the gas-phase reaction Mo(CO)5(PH3) → Mo(CO)4(PH3) + CO was studied in PBE0-D3(BJ), where its d(Mo-C) to the leaving ligand in the reactant equals 2.042 Å, its total WMBO to the leaving ligand equals 0.82, its relaxed bond force constant k_relaxed for the bond that dissociates equals 211 N/m, its Σq_Bader over the atoms of the leaving ligand, reactant state equals -0.26 e and its vertical electronic dissociation energy (unrelaxed fragments) equals 196 kJ/mol.
the gas-phase reaction Mo(iBu)F5 → MoF5 + iBu was studied in PBE0-D3(BJ), where its d(Mo-C) to the leaving ligand in the reactant equals 2.117 Å, its total WMBO to the leaving ligand equals 0.86, its relaxed bond force constant k_relaxed for the bond that dissociates equals 204 N/m, its Σq_Bader over the atoms of the leaving ligand, reactant state equals 0.02 e and its vertical electronic dissociation energy (unrelaxed fragments) equals 230 kJ/mol.